DFT results

Compound	Symmetry	Case	Functional	Remark	Result
Zr4Ag	I4/mmm	-	MEAM (force field)	-	average volume per atom 22.1 A^3/atom
MgSn4Te5	I4/m	-	SOGGA	-	average volume per atom 29.6 A^3/atom
La2YSn	P4/mmm	neutral antisite Y on the Sn sublattice, periodic cell with 32 atoms	r²SCAN+D3(BJ)-ATM	-	DOS within ~0.4 eV of E_F 1.146 states/eV per atom
Cd2OS	P3m1	-	B3LYP	-	calculated largest eigenvalue gap in the neighborhood of the Fermi level 0.895 eV; calculated gap between the highest occupied and lowest unoccupied levels 0.895 eV
YPd2Sb	P6_3/mmc	neutral interstitial B atom, 32-site supercell, all Δμ = 0 relative to the elemental phases	vdW-DF-cx	doubtful: it includes the strain energy of another functional's geometry	defect formation energy 1.31 eV
In7GeN6As2	P1	middle dopant–dopant configuration	SevenNet-0 (machine-learned potential)	-	pair interaction energy E_int (negative values indicate attraction) -0.190 eV
ordered In0.25Al0.25Ga0.5P0.5Sb0.5	P1	-	DFT-PBEsol	-	hole effective mass (harmonic mean over directions) 0.150 m0; shear modulus (VRH average) 34.92 GPa; Young's modulus (Voigt–Reuss–Hill average) 88.47 GPa; maximum zone-centre phonon frequency ω_max of the modelled cell 407.7 cm^-1; InGa3P2Sb2–InAl3P2Sb2 mixing energy (C2 endmembers as reference) 1.003 meV/atom; Poisson's ratio (Voigt–Reuss–Hill average) 0.267
ordered Mg0.2Zn0.8Se0.2Te0.5S0.3	Pm	-	DFT-HSE06	-	average electron effective mass 0.17 m0